interstitial boron at the commensurate Ru(0001)/NiAl(110) interface, one solute atom per 0.93 nm², matched at 8:15 surface cells, rotated by 30°, Ru strained by -0.2% and -2.2% by DFT-r2SCAN (remark: not checked against measurements; an idealized interface, with no sites tried inside the Ru; the conductor would break within itself first) -> free-surface segregation energy from an interstitial site in bulk NiAl (negative if bound), solute on the NiAl fracture surface -2.35 eV
interstitial O at the coincidence interface of NiAl(110) with two sheets of graphene, one solute atom per 1.04 nm², matched at 9:20 surface cells, rotated by 30°, graphene strained by 0.8% and -1.2% by r²SCAN+rVV10 (remark: not checked against measurements; an idealized interface, with no sites tried inside the graphene) -> free-surface segregation energy from an interstitial site in bulk NiAl (negative if bound) (solute on the graphene fracture surface) 1.61 eV
interstitial N at the coincidence interface of NiAl(110) with bcc Ta(110), one solute atom per 0.70 nm², matched at 2:3 surface cells, rotated by 0°, Ta strained by 0.1% and 0.1% by DFT-r2SCAN (remark: not checked against measurements; an idealized interface, with no sites tried inside the Ta; the conductor would break within itself first) -> free-surface segregation energy from an interstitial site in bulk NiAl (negative if bound) (solute on the Ta fracture surface) -4.72 eV
interstitial B at the coincidence interface of NiAl(110) with Si-terminated 3C-SiC(111), one solute atom per 1.16 nm², matched at 10:14 surface cells, rotated by 10.9°, SiC strained by 1.4% and -0.6% by DFT-r2SCAN (remark: not checked against measurements; an idealized interface, with no sites tried inside the SiC; a lower, rearranged form isn't counted) -> free-surface segregation energy from an interstitial site in bulk NiAl (negative if bound), solute on the NiAl fracture surface -2.37 eV